{"compound": "MgYRh", "space_group": "No. 157", "system": "Zr_Y, 1/9 substitution", "method": "r²SCAN+D3(BJ)-ATM+SOC", "density of states within about 0.4 eV of the Fermi energy [states/eV per atom]": 0.559}
{"compound": "PS2", "space_group": "P-3m1", "method": "PBEsol+D3(BJ)", "density of states within about 0.4 eV of the Fermi energy [states/eV per atom]": 0.317}
{"compound": "ordered Ba0.5Ca0.5GaSi", "space_group": "No. 194", "system": "neutral V_Ba, 36-atom simulation cell", "method": "PBEsol", "density of states within about 0.4 eV of the Fermi energy [states/eV per atom]": 0.324}
{"compound": "tungsten hemiboride", "space_group": "No. 140", "system": "Al_B, 1/8 substitution", "method": "v2-sregTM", "density of states within about 0.4 eV of the Fermi energy [states/eV per atom]": 0.542}
{"compound": "ScAg5", "space_group": "No. 123", "system": "Au_Ag (next to 10 Ag), 1/20 substitution", "method": "r²SCAN+SOC", "density of states within about 0.4 eV of the Fermi energy [states/eV per atom]": 0.414}
{"compound": "AgCu3Al12", "space_group": "No. 69", "method": "PBEsol", "remark": "doubtful: it relaxed to a cell whose proportions differ from the given one's by over 8%", "density of states within about 0.4 eV of the Fermi energy [states/eV per atom]": 0.291}
{"compound": "D019 Co3Pt", "system": "neutral C_i, 24-atom simulation cell", "method": "PBEsol", "density of states within about 0.4 eV of the Fermi energy [states/eV per atom]": 0.942, "DOS spin polarization near E_F [%]": -52.38, "total spin moment per cell [μB]": 31.21, "maximum local spin moment [μB]": 1.791}
{"compound": "TiCu2", "space_group": "No. 227", "method": "r²SCAN+rVV10", "density of states within about 0.4 eV of the Fermi energy [states/eV per atom]": 0.816, "DOS spin polarization near E_F [%]": 21.11, "maximum local spin moment [μB]": 1.403}
{"compound": "fcc elemental iron", "space_group": "No. 225", "system": "Cd_Fe, 1/27 substitution", "method": "PBEsol", "remark": "doubtful", "density of states within about 0.4 eV of the Fermi energy [states/eV per atom]": 1.360, "DOS spin polarization near E_F [%]": 2.40, "total spin moment per cell [μB]": 8.005, "maximum local spin moment [μB]": 1.340}
{"compound": "Ba2ZnAl7", "space_group": "P-4m2", "system": "K substituting for Ba, 1 in 8", "method": "vdW-DF-cx", "density of states within about 0.4 eV of the Fermi energy [states/eV per atom]": 0.320}
{"compound": "Mn6N", "space_group": "No. 12", "system": "neutral C_i, 28-atom simulation cell", "method": "LDA", "density of states within about 0.4 eV of the Fermi energy [states/eV per atom]": 1.178}
{"compound": "Co6CuAg2Al6", "space_group": "Fmmm", "method": "r²SCAN", "density of states within about 0.4 eV of the Fermi energy [states/eV per atom]": 0.577, "DOS spin polarization near E_F [%]": -50.03, "maximum local spin moment [μB]": 1.477}
{"compound": "tricobalt nitride", "space_group": "No. 182", "method": "HSE06", "density of states within about 0.4 eV of the Fermi energy [states/eV per atom]": 0.287, "DOS spin polarization near E_F [%]": 49.46, "maximum local spin moment [μB]": 1.766}
{"compound": "Zr2BiAs", "space_group": "No. 194", "system": "Mg_Bi, 1/8 substitution", "method": "PBEsol", "density of states within about 0.4 eV of the Fermi energy [states/eV per atom]": 0.437}
{"compound": "NbNi2Si2", "space_group": "No. 139", "method": "vdW-DF-cx", "density of states within about 0.4 eV of the Fermi energy [states/eV per atom]": 0.589}
{"compound": "SnGe5", "space_group": "Pmm2", "method": "r²SCAN+SOC", "density of states within about 0.4 eV of the Fermi energy [states/eV per atom]": 0.038}
{"compound": "SrZn2InGa", "space_group": "No. 107", "method": "HSE06", "density of states within about 0.4 eV of the Fermi energy [states/eV per atom]": 0.307}
{"compound": "Mg2RuPt9", "space_group": "No. 123", "method": "r²SCAN", "density of states within about 0.4 eV of the Fermi energy [states/eV per atom]": 0.927}
{"compound": "Co2Pt3Cu3", "space_group": "No. 160", "method": "r²SCAN", "density of states within about 0.4 eV of the Fermi energy [states/eV per atom]": 0.735, "DOS spin polarization near E_F [%]": -31.50, "maximum local spin moment [μB]": 2.100}
{"compound": "anti-CdI2-type dititanium monoxide", "system": "N_O, 1/9 substitution", "method": "r²SCAN", "density of states within about 0.4 eV of the Fermi energy [states/eV per atom]": 0.362}
{"compound": "4H(a)-tantalum(IV) selenide", "system": "Na_Ta (site 3 of 3), 1/12 substitution", "method": "r²SCAN+D3(BJ)-ATM", "density of states within about 0.4 eV of the Fermi energy [states/eV per atom]": 0.545}
{"compound": "Zr2Pd4ZnAl", "space_group": "No. 164", "method": "mTASK", "density of states within about 0.4 eV of the Fermi energy [states/eV per atom]": 0.499}
{"compound": "Mg2Pt9Ga", "space_group": "P4/mmm", "method": "r²SCAN", "density of states within about 0.4 eV of the Fermi energy [states/eV per atom]": 0.695}
{"compound": "BaIr2In9", "space_group": "P6/mmm", "system": "Zn substituting for In (10-fold site), 1 in 18", "method": "vdW-DF-cx", "density of states within about 0.4 eV of the Fermi energy [states/eV per atom]": 0.247}
{"compound": "Hf5IrGa2", "space_group": "Fmmm", "method": "PBEsol", "density of states within about 0.4 eV of the Fermi energy [states/eV per atom]": 1.003}
{"compound": "Hf4Ta2Al3C3", "space_group": "No. 15", "system": "neutral V_Hf (site 1 of 2), 24-atom simulation cell", "method": "BEEF-vdW", "density of states within about 0.4 eV of the Fermi energy [states/eV per atom]": 0.420}
{"compound": "InGa2Sn", "space_group": "No. 129", "system": "neutral V_Sn, 32-atom simulation cell", "method": "LDA", "remark": "doubtful", "density of states within about 0.4 eV of the Fermi energy [states/eV per atom]": 0.508}
{"compound": "AuInBi", "space_group": "No. 156", "method": "r²SCAN", "density of states within about 0.4 eV of the Fermi energy [states/eV per atom]": 0.381}
{"compound": "Ba5Al5Si", "space_group": "No. 187", "system": "Sr_Ba (5-fold site), 1/15 substitution", "method": "r²SCAN+SOC", "density of states within about 0.4 eV of the Fermi energy [states/eV per atom]": 0.414}
{"compound": "MoNiCu", "space_group": "No. 187", "system": "neutral V_Ni, 36-atom simulation cell", "method": "HSE06", "density of states within about 0.4 eV of the Fermi energy [states/eV per atom]": 0.342}
{"compound": "Zr3N2", "space_group": "No. 167", "system": "neutral V_Zr, 30-atom simulation cell", "method": "r²SCAN", "density of states within about 0.4 eV of the Fermi energy [states/eV per atom]": 0.498}
{"compound": "ordered Sn0.4Ge0.3Si0.3", "space_group": "No. 8", "system": "Bi_Ge (site 1 of 3), 1/9 substitution", "method": "optPBE-vdW", "density of states within about 0.4 eV of the Fermi energy [states/eV per atom]": 0.197}